According to transition-state theory on rev-vdW-DF2//r2SCAN+rVV10 (no better than guessing on published processes), the initial uptake of pentakis(dimethylamido)tantalum with no inhibitor on Co(0001) (clean) vs. a-SiO₂ (4.1 OH nm⁻²) (P_prec = 10 Pa) (remark: this method missed its lab check on sticking probabilities; first steps on ideal surfaces, not a film's selectivity; one patch of a glass that a learned potential made; the slab has a lower form; this approach missed its lab check on selectivity; uptake on Co(0001) may be too high) has a log10 of the uptake rate on Co(0001) over that on SiO2 (150 °C) of 0.0, a log10 of the uptake rate on Co(0001) over that on SiO2 (250 °C) of 0.0 and a log10 of the uptake rate on Co(0001) over that on SiO2 (350 °C) of -0.1.